Calculated properties

Compound	Case	Method	Remark	Result
elementary step *SiClOC(CH3)(CHC(CH3)(O)) → *SiOC(CH3)(CHC(CH3)(O)) + *Cl on the Si termination of IrSi(011) (cell axes b < a < c)	-	harmonic transition-state theory on rev-vdW-DF2	this method missed its lab check on barriers	log10 of the forward rate constant in s⁻¹ (200 °C) 8.2; log10 of the forward rate constant in s⁻¹ (300 °C) 9.0; log10 of the forward rate constant in s⁻¹ (400 °C) 9.5; log10 of the backward rate constant in s⁻¹ (300 °C, per site at unit coverages) 12.0
Langmuir–Hinshelwood step MoF6* + H* → MoF5* + HF* on the Si-terminated (10-11) plane of hexagonal-phase MoSi2	-	harmonic transition-state theory on RPBE//rev-vdW-DF2	the surface itself rearranges; only an estimate, as no saddle converged	log10 of the forward rate constant in s⁻¹ (200 °C, per site at unit coverages) 3.1; log10 of the forward rate constant in s⁻¹ (300 °C, per site at unit coverages) 4.9; log10 of the forward rate constant in s⁻¹ (400 °C, per site at unit coverages) 6.2; log10 of the backward rate constant in s⁻¹ (300 °C, per site at unit coverages) 11.5
reaction Al(Me-amd)* → Al* + Me-amd* on Al/Co-terminated CoAl(110)	Me-amd: N,N'-dimethylacetamidinate	harmonic transition-state theory on rev-vdW-DF2	this method missed its lab check on barriers; a much lower path may exist; DFT didn't follow the whole path	log10 of the forward rate constant in s⁻¹ (200 °C) -4.2; log10 of the forward rate constant in s⁻¹ (300 °C) -1.6; log10 of the forward rate constant in s⁻¹ (400 °C) 0.1; log10 of the backward rate constant in s⁻¹ (300 °C, per site at unit coverages) 5.7
RuCl2(CO)2* → RuCl2(CO)* + CO* on Ru(0001) precovered with 5.9 N atoms/nm²	1.02 nm² cell	harmonic transition-state theory on optB88-vdW//rev-vdW-DF2	the same calculation in rev-vdW-DF2 missed its lab check on clean surfaces' barriers; the barrier may be too high, as the path starts above the reactants' lowest state; the saddle has no imaginary mode on a rigid slab	log10 of the forward rate constant in s⁻¹ (200 °C) -0.3; log10 of the forward rate constant in s⁻¹ (300 °C) 1.8; log10 of the forward rate constant in s⁻¹ (400 °C) 3.4
F–H bond scission of HF* to F* + H* over the Si termination of TaSi2(10-12)	-	harmonic transition-state theory on rev-vdW-DF2	this method missed its lab check on barriers	log10 of the forward rate constant in s⁻¹ (200 °C) 10.8; log10 of the forward rate constant in s⁻¹ (300 °C) 10.8; log10 of the forward rate constant in s⁻¹ (400 °C) 10.9; log10 of the backward rate constant in s⁻¹ (300 °C, per site at unit coverages) 0.3; log10 of the reaction probability per collision from the gas (300 °C) -1.2
CCHCCHCO* fragmentation step giving CHCCHC* + CO* on an Ni(111) slab	-	harmonic transition-state theory on rev-vdW-DF2	this method missed its lab check on barriers	log10 of the forward rate constant in s⁻¹ (200 °C) 6.9; log10 of the forward rate constant in s⁻¹ (300 °C) 8.1; log10 of the forward rate constant in s⁻¹ (400 °C) 9.0; log10 of the backward rate constant in s⁻¹ (300 °C, per site at unit coverages) 0.1
CHOH* → COH* + H* on the Al-terminated Al3Ta(110) surface	-	harmonic transition-state theory on optB88-vdW//rev-vdW-DF2	the same calculation in rev-vdW-DF2 missed its lab check on barriers	log10 of the forward rate constant in s⁻¹ (200 °C) 3.6; log10 of the forward rate constant in s⁻¹ (300 °C) 5.5; log10 of the forward rate constant in s⁻¹ (400 °C) 6.8; log10 of the backward rate constant in s⁻¹ (300 °C, per site at unit coverages) 9.8
the reaction SiBr3Cl* → SiBr3* + Cl* on Si-terminated TiSi(210) (axes b < c < a)	-	harmonic transition-state theory on rev-vdW-DF2	this method missed its lab check on barriers; the path may rise further; only an estimate, as no saddle converged	log10 of the forward rate constant in s⁻¹ (200 °C) 10.2; log10 of the forward rate constant in s⁻¹ (300 °C) 10.6; log10 of the forward rate constant in s⁻¹ (400 °C) 10.8; log10 of the backward rate constant in s⁻¹ (300 °C, per site at unit coverages) -6.8; log10 of the reaction probability per collision from the gas (300 °C) -0.4
the reaction Ir(C2H4)2(acac)* + O* → Ir(CH3C(O)CC(CH3)O)(C2H4)2* + OH* on Ir(211)	acac: acetylacetonate	harmonic transition-state theory on r²SCAN+rVV10//rev-vdW-DF2	the same calculation in rev-vdW-DF2 missed its lab check on barriers	log10 of the forward rate constant in s⁻¹ (200 °C, per site at unit coverages) -5.1; log10 of the forward rate constant in s⁻¹ (300 °C, per site at unit coverages) -2.0; log10 of the forward rate constant in s⁻¹ (400 °C, per site at unit coverages) 0.3; log10 of the backward rate constant in s⁻¹ (300 °C, per site at unit coverages) -15.4
SiClN(CH3)2* → SiN(CH3)2* + Cl* on the Si-terminated C54-TiSi2(111) surface	-	harmonic transition-state theory on r²SCAN+rVV10//rev-vdW-DF2	the same calculation in rev-vdW-DF2 missed its lab check on barriers	log10 of the forward rate constant in s⁻¹ (200 °C) 6.9; log10 of the forward rate constant in s⁻¹ (300 °C) 8.2; log10 of the forward rate constant in s⁻¹ (400 °C) 9.0; log10 of the backward rate constant in s⁻¹ (300 °C, per site at unit coverages) 10.5
the reaction Mo(N(CH3)2)2* + H* → Mo(N(CH3)2)* + HN(CH3)2* on Mo/N-terminated β-Mo2N(001)	-	harmonic transition-state theory on rev-vdW-DF2	this method missed its lab check on barriers; the saddle is only one stage's, and another may be higher; DFT didn't follow the whole path	log10 of the forward rate constant in s⁻¹ (200 °C, per site at unit coverages) -5.2; log10 of the forward rate constant in s⁻¹ (300 °C, per site at unit coverages) -2.0; log10 of the forward rate constant in s⁻¹ (400 °C, per site at unit coverages) 0.3; log10 of the backward rate constant in s⁻¹ (300 °C, per site at unit coverages) 7.9
dissociation step *Ti(NH)I4 → *TiI4 + *NH on the (100) facet of TiN terminated by both N and Ti	-	harmonic transition-state theory on rev-vdW-DF2	this method missed its lab check on barriers; the saddle has no imaginary mode on a rigid slab	log10 of the forward rate constant in s⁻¹ (200 °C) -10.1; log10 of the forward rate constant in s⁻¹ (300 °C) -6.2; log10 of the forward rate constant in s⁻¹ (400 °C) -3.5
reaction (EtCp)* → cyclo[C(CHCH3)CHCHCHCH]* + H* on Ru/Si-terminated CsCl-type RuSi(110)	-	harmonic transition-state theory on optB88-vdW//rev-vdW-DF2	the same calculation in rev-vdW-DF2 missed its lab check on barriers	log10 of the forward rate constant in s⁻¹ (200 °C) 8.9; log10 of the forward rate constant in s⁻¹ (300 °C) 9.7; log10 of the forward rate constant in s⁻¹ (400 °C) 10.3; log10 of the backward rate constant in s⁻¹ (300 °C, per site at unit coverages) 10.3
the reaction MoO(acac)2* → MoO(acac)* + acac* on Mo(110)	acac: acetylacetonate	harmonic transition-state theory on rev-vdW-DF2	this method missed its lab check on barriers; the barrier may be far too high, as the path may not begin at the reactant's lowest pose	log10 of the forward rate constant in s⁻¹ (200 °C) 7.9; log10 of the forward rate constant in s⁻¹ (300 °C) 8.9; log10 of the forward rate constant in s⁻¹ (400 °C) 9.7; log10 of the backward rate constant in s⁻¹ (300 °C, per site at unit coverages) 1.0
CH2CHCH(ads) → CHCHCH(ads) + H(ads) on NiAl(110) with mixed Al/Ni termination	-	harmonic transition-state theory on rev-vdW-DF2	this method missed its lab check on barriers	log10 of the forward rate constant in s⁻¹ (200 °C) 7.4; log10 of the forward rate constant in s⁻¹ (300 °C) 8.4; log10 of the forward rate constant in s⁻¹ (400 °C) 9.2; log10 of the backward rate constant in s⁻¹ (300 °C, per site at unit coverages) 7.7
surface decomposition of Al(CH3)2Cl2* to Al(CH3)2Cl* + Cl* on the Al termination of θ-CuAl2(001)	-	harmonic transition-state theory on optB88-vdW//rev-vdW-DF2	the same calculation in rev-vdW-DF2 missed its lab check on barriers	log10 of the forward rate constant in s⁻¹ (200 °C) 10.5; log10 of the forward rate constant in s⁻¹ (300 °C) 10.9; log10 of the forward rate constant in s⁻¹ (400 °C) 11.1; log10 of the backward rate constant in s⁻¹ (300 °C, per site at unit coverages) 10.4
the reaction Al(N(CH3)2)F* → AlF* + N(CH3)2* on Al-terminated γ-TiAl(110)	-	harmonic transition-state theory on RPBE//rev-vdW-DF2	-	log10 of the forward rate constant in s⁻¹ (200 °C) 4.6; log10 of the forward rate constant in s⁻¹ (300 °C) 6.1; log10 of the forward rate constant in s⁻¹ (400 °C) 7.2; log10 of the backward rate constant in s⁻¹ (300 °C, per site at unit coverages) 9.7
SiCl2F* → SiClF* + Cl* on the Si-terminated Mo3Si(110) surface	-	harmonic transition-state theory on optB88-vdW//rev-vdW-DF2	the same calculation in rev-vdW-DF2 missed its lab check on barriers	log10 of the forward rate constant in s⁻¹ (200 °C) 9.0; log10 of the forward rate constant in s⁻¹ (300 °C) 9.7; log10 of the forward rate constant in s⁻¹ (400 °C) 10.2; log10 of the backward rate constant in s⁻¹ (300 °C, per site at unit coverages) 11.6
reaction ScCpCl* → Sc(Cp)* + Cl* on Sc/Si-terminated ScSi(010) (axes c < a < b)	-	harmonic transition-state theory on RPBE//rev-vdW-DF2	the program warned about an electronic state	log10 of the forward rate constant in s⁻¹ (200 °C) 6.1; log10 of the forward rate constant in s⁻¹ (300 °C) 7.4; log10 of the forward rate constant in s⁻¹ (400 °C) 8.2; log10 of the backward rate constant in s⁻¹ (300 °C, per site at unit coverages) 13.0
the reaction Rh(Cp)* + H* → Rh* + CpH* on Al/Rh-terminated RhAl(110)	-	harmonic transition-state theory on rev-vdW-DF2	this method missed its lab check on barriers; the saddle has no imaginary mode on a rigid slab; the saddle is only one stage's, and another may be higher; DFT didn't follow the whole path	log10 of the forward rate constant in s⁻¹ (200 °C, per site at unit coverages) -7.6; log10 of the forward rate constant in s⁻¹ (300 °C, per site at unit coverages) -4.0; log10 of the forward rate constant in s⁻¹ (400 °C, per site at unit coverages) -1.4; log10 of the backward rate constant in s⁻¹ (300 °C, per site at unit coverages) 5.2
the reaction W(CO)* → W* + CO* on Si-terminated tetragonal WSi2(112)	-	harmonic transition-state theory on r²SCAN+rVV10//rev-vdW-DF2	the same calculation in rev-vdW-DF2 missed its lab check on barriers	log10 of the forward rate constant in s⁻¹ (200 °C) -3.6; log10 of the forward rate constant in s⁻¹ (300 °C) -0.7; log10 of the forward rate constant in s⁻¹ (400 °C) 1.3; log10 of the backward rate constant in s⁻¹ (300 °C, per site at unit coverages) 13.1
the reaction SiHF2* → SiF2* + H* on W(110)	-	harmonic transition-state theory on RPBE//rev-vdW-DF2	-	log10 of the forward rate constant in s⁻¹ (200 °C) 12.3; log10 of the forward rate constant in s⁻¹ (300 °C) 12.4; log10 of the forward rate constant in s⁻¹ (400 °C) 12.6; log10 of the backward rate constant in s⁻¹ (300 °C, per site at unit coverages) 10.8
reaction Rh(EtCp)* + O* → Rh(cyclo[C(CHCH3)CHCHCHCH])* + OH* on Rh(211)	-	harmonic transition-state theory on rev-vdW-DF2	this method missed its lab check on barriers	log10 of the forward rate constant in s⁻¹ (200 °C, per site at unit coverages) 2.1; log10 of the forward rate constant in s⁻¹ (300 °C, per site at unit coverages) 4.1; log10 of the forward rate constant in s⁻¹ (400 °C, per site at unit coverages) 5.5; log10 of the backward rate constant in s⁻¹ (300 °C, per site at unit coverages) 0.1
elementary step IrCl(CO)3* + AlI2* → Ir(CO)3* + AlClI2* on Al/Ir-terminated IrAl(110)	-	harmonic transition-state theory on optB88-vdW//rev-vdW-DF2	the same calculation in rev-vdW-DF2 missed its lab check on barriers; only an estimate, as no saddle converged	log10 of the forward rate constant in s⁻¹ (200 °C, per site at unit coverages) 13.0; log10 of the forward rate constant in s⁻¹ (300 °C, per site at unit coverages) 13.1; log10 of the forward rate constant in s⁻¹ (400 °C, per site at unit coverages) 13.1; log10 of the backward rate constant in s⁻¹ (300 °C, per site at unit coverages) -0.1
SiBrN(CH3)2* → SiN(CH3)2* + Br* on the Si-terminated NbSi2(10-12) surface	-	harmonic transition-state theory on optB88-vdW//rev-vdW-DF2	the same calculation in rev-vdW-DF2 missed its lab check on barriers	log10 of the forward rate constant in s⁻¹ (200 °C) 7.3; log10 of the forward rate constant in s⁻¹ (300 °C) 8.4; log10 of the forward rate constant in s⁻¹ (400 °C) 9.2; log10 of the backward rate constant in s⁻¹ (300 °C, per site at unit coverages) 3.7
the reaction Ti(CH3)2* + H* → Ti(CH3)* + CH4* on Al-terminated Al3Ti(110)	-	harmonic transition-state theory on r²SCAN+rVV10//rev-vdW-DF2	the same calculation in rev-vdW-DF2 missed its lab check on barriers; the saddle is only one stage's, and another may be higher; a lower minimum lies just before the saddle; DFT didn't follow the whole path	log10 of the forward rate constant in s⁻¹ (200 °C, per site at unit coverages) 4.8; log10 of the forward rate constant in s⁻¹ (300 °C, per site at unit coverages) 6.4; log10 of the forward rate constant in s⁻¹ (400 °C, per site at unit coverages) 7.5
CH2CHCHCHCHCHCC* + O* → CHCHCHCHCHCHCC* + OH* on Cu(111)	-	harmonic transition-state theory on r²SCAN+rVV10//rev-vdW-DF2	the same calculation in rev-vdW-DF2 missed its lab check on barriers	log10 of the forward rate constant in s⁻¹ (200 °C, per site at unit coverages) 5.7; log10 of the forward rate constant in s⁻¹ (300 °C, per site at unit coverages) 6.9; log10 of the forward rate constant in s⁻¹ (400 °C, per site at unit coverages) 7.8; log10 of the backward rate constant in s⁻¹ (300 °C, per site at unit coverages) 4.8
cyclo[C(CH2CH3)(SiCl3)CHCHCHCH]* → EtCp* + SiCl3* on Si-terminated NiSi2(111)	-	harmonic transition-state theory on optB88-vdW//rev-vdW-DF2	the same calculation in rev-vdW-DF2 missed its lab check on barriers	log10 of the forward rate constant in s⁻¹ (200 °C) 0.1; log10 of the forward rate constant in s⁻¹ (300 °C) 2.7; log10 of the forward rate constant in s⁻¹ (400 °C) 4.6; log10 of the backward rate constant in s⁻¹ (300 °C, per site at unit coverages) -6.9; log10 of the reaction probability per collision from the gas (300 °C) -7.6